When the reaction Ge-S + HCl → Ge-Cl + H-S of one molecule with one Ge-S bond in GeS2 in non-crystalline form (single reaction site picked for a low TS: breaking bond 2.35 Å, first shell of attacked Ge 2 S, first shell of leaving S 2 Ge, angle at leaving atom 83°) is calculated with rev-vdW-DF2 on r²SCAN+rVV10 geometries (remark: not checked against measurements; a learned potential made the glass), the encounter complex energy relative to the infinitely separated molecule and glass is -0.14 eV. When the reaction Zn-O + CH3OH → Zn-OCH3 + H-O of one molecule with one Zn-O bond in amorphous InGaZnO4 (at one 1.99 Å bond picked as typical, with the attacked Zn bonded to 5 O, and the leaving O to 3 Zn and 1 Ga at angles of 101°, 105° and 132° to the bond) is calculated with rev-vdW-DF2 on r²SCAN+rVV10 geometries (remark: not checked against measurements; a learned potential made the glass; other bonds change too; the search is unsure in glasses with a metal), the encounter complex energy relative to the infinitely separated molecule and glass is 3.58 eV. When the reaction B-O + CH3OH → B-OCH3 + H-O of one molecule with one B-O bond in borophosphosilicate glass with three B and two P to 14 Si (modelled as Si28B6P4O75) (at one 1.36 Å bond picked as typical, with the attacked B bonded to 3 O, and the leaving O to 1 B and 1 Si at an angle of 139° to the bond) is calculated with r²SCAN on r²SCAN+rVV10 geometries (remark: not checked against measurements; the glass is a bond-switching model; other bonds change too), the encounter complex energy relative to the infinitely separated molecule and glass is -0.12 eV. When the reaction Si-O + NH3 → Si-NH2 + H-O of one molecule with one Si-O bond in Hf2Si2O5N2 in non-crystalline form (at a 1.6 Å bond chosen as representative, where the Si under attack is bound to 2 O and 2 N and the departing O to 1 Si and 2 Hf, that O having back bonds at 94° and 154° to the bond) is calculated with rev-vdW-DF2 on r²SCAN+rVV10 geometries (remark: not checked against measurements; a learned potential made the glass; other bonds change too; the search is unsure in glasses with a metal), the encounter complex energy relative to the infinitely separated molecule and glass is 0.45 eV. When the reaction Si-H + HCl → Si-Cl + H2 of one molecule with one Si-H bond in a-Si:H supercell of composition H12Si108 (hydrogen atomic fraction 10%) (single Si–H bond (1.49 Å) chosen for a low TS energy, attacked Si with neighbours H at 1.49, Si at 2.34, Si at 2.36, Si at 2.37 Å, leaving H with 1 Si neighbours) is calculated with r²SCAN+rVV10 (remark: not checked against measurements; a learned potential made the glass; some cells of the glass have a lower form), the encounter complex energy relative to the infinitely separated molecule and glass is -0.43 eV. When the reaction Si-O + HCl → Si-Cl + H-O of one molecule with one Si-O bond in Si40O40N18C10H14 model of amorphous SiOCN with 11 at.% hydrogen (at one 1.63 Å bond selected for low transition-state and product energies, attacked Si coordinated by 4 O, leaving O by 2 Si, Si–O–Si angle 144°) is calculated with rev-vdW-DF2 on r²SCAN+rVV10 geometries (remark: not checked against measurements; the glass is a bond-switching model), the encounter complex energy relative to the infinitely separated molecule and glass is -0.54 eV. We ran rev-vdW-DF2 on r²SCAN+rVV10 geometries on the reaction Si-O + HBr → Si-Br + H-O of one molecule with one Si-O bond in hydrogen-free a-SiOC containing 9 at.% carbon (Si42C10O64 cell) (a single typical 1.63 Å bond between the attacked Si (bound to 4 O) and the leaving O (bound to 2 Si, bond angle 134°)) (remark: not checked against measurements; the glass is a bond-switching model) and found that its encounter complex energy relative to the infinitely separated molecule and glass is -0.37 eV. We ran r²SCAN+rVV10 on the reaction Zn-O + H2 → Zn-H + H-O of one molecule with one Zn-O bond in ZnSnO3 in non-crystalline form (for one 2.07 Å Zn–O bond chosen for a low-energy transition state, attacked Zn bonded to 4 O, leaving O bonded to 3 Zn and 1 Sn at 97°, 111° and 125° to that bond) (remark: not checked against measurements; a learned potential made the glass; other bonds change too; the search is unsure in glasses with a metal; includes a lasting rearrangement of the glass) and found that its encounter complex energy relative to the infinitely separated molecule and glass is 0.42 eV.